First-principles data

## LiPbCl3 (Cmcm), window: 120 400
PBEsol results
Raman shift of the strongest line from 120 to 400 cm⁻¹: 196 1/cm
dS/dΩ of the strongest Raman line within 120–400 cm⁻¹: 402.6 10⁻⁹ per cm and steradian
combined scattering efficiency of all Raman peaks from 120 to 400 cm⁻¹ (longitudinal optical phonons omitted): 783.1 10⁻⁹ per cm and steradian
area fraction of the most intense Raman band in the 120–400 cm⁻¹ range among all bands above 50 cm⁻¹ (excluding longitudinal modes): 43 %
frequency of the highest optical mode at q = 0 neglecting LO–TO splitting: 360 1/cm

## KTh2V3O12 (Fddd, orthorhombic), window: 120 400
r²SCAN results
Raman shift of the strongest line from 120 to 400 cm⁻¹: 370 1/cm
dS/dΩ of the strongest Raman line within 120–400 cm⁻¹: 87.1 10⁻⁹ per cm and steradian
combined scattering efficiency of all Raman peaks from 120 to 400 cm⁻¹ (longitudinal optical phonons omitted): 365.6 10⁻⁹ per cm and steradian
area of the most intense Raman band in the 120–400 cm⁻¹ range as a percentage of the full-spectrum area: 8 %
frequency of the highest optical mode at q = 0 neglecting LO–TO splitting: 920 1/cm

## K3VO4 (I-42m)
r2SCAN+rVV10 results
remark: with a line 86% as strong at 299 cm⁻¹
Raman shift of the strongest line from 120 to 400 cm⁻¹: 386 1/cm

## ordered Cs0.5Rb0.5C (Pnma, orthorhombic)
r²SCAN results
remark: with a line 83% as strong at 163 cm⁻¹
Raman shift of the strongest line from 120 to 400 cm⁻¹: 154 1/cm

## Ca2PbCl6 (Pnnm, orthorhombic), window: 120 400
PBEsol results
Raman shift of the strongest line from 120 to 400 cm⁻¹: 198 1/cm
dS/dΩ of the strongest Raman line within 120–400 cm⁻¹: 56.6 10⁻⁹ per cm and steradian
combined scattering efficiency of all Raman peaks from 120 to 400 cm⁻¹ (longitudinal optical phonons omitted): 205.9 10⁻⁹ per cm and steradian
area of the most intense Raman band in the 120–400 cm⁻¹ range as a percentage of the full-spectrum area: 15 %
frequency of the highest optical mode at q = 0 neglecting LO–TO splitting: 286 1/cm

## TlGeCl3 (R-3, rhombohedral), window: 120 400
PBE results
Raman shift of the strongest line from 120 to 400 cm⁻¹: 122 1/cm
dS/dΩ of the strongest Raman line within 120–400 cm⁻¹: 728.5 10⁻⁹ per cm and steradian
combined scattering efficiency of all Raman peaks from 120 to 400 cm⁻¹ (longitudinal optical phonons omitted): 1414.4 10⁻⁹ per cm and steradian
area fraction of the most intense Raman band in the 120–400 cm⁻¹ range among all bands above 50 cm⁻¹ (excluding longitudinal modes): 43 %
frequency of the highest optical mode at q = 0 neglecting LO–TO splitting: 287 1/cm

## Ca2YNbO6 (R3), window: 120 400
PBEsol results
Raman shift of the strongest line from 120 to 400 cm⁻¹: 206 1/cm
dS/dΩ of the strongest Raman line within 120–400 cm⁻¹: 101.0 10⁻⁹ per cm and steradian
combined scattering efficiency of all Raman peaks from 120 to 400 cm⁻¹ (longitudinal optical phonons omitted): 425.7 10⁻⁹ per cm and steradian
area of the most intense Raman band in the 120–400 cm⁻¹ range as a percentage of the full-spectrum area: 13 %
frequency of the highest optical mode at q = 0 neglecting LO–TO splitting: 752 1/cm

## AcOCl (P4/nmm), window: 120 400
PBEsol results
Raman shift of the strongest line from 120 to 400 cm⁻¹: 322 1/cm
dS/dΩ of the strongest Raman line within 120–400 cm⁻¹: 76.4 10⁻⁹ per cm and steradian
combined scattering efficiency of all Raman peaks from 120 to 400 cm⁻¹ (longitudinal optical phonons omitted): 186.6 10⁻⁹ per cm and steradian
area fraction of the most intense Raman band in the 120–400 cm⁻¹ range among all bands above 50 cm⁻¹ (excluding longitudinal modes): 24 %
frequency of the highest optical mode at q = 0 neglecting LO–TO splitting: 444 1/cm